First-principles data

When tetragonal Mn2Ni5Pt (space group P4/mmm) (-2% uniaxial deformation along [100]) is calculated with PBEsol, the magnetic moment is 1.15 μB per atom.
When Sr3CdFe2O6 (space group C2/m) is calculated with PBEsol, the magnetic moment is 0.55 μB per atom.
When rhombohedral Bi2FeO6Ru (space group R3) is calculated with r2SCAN, the magnetic moment is 0.49 μB per atom.
When trigonal CGaGeV (space group P3m1) is calculated with PBE, the magnetic moment is 0.19 μB per atom.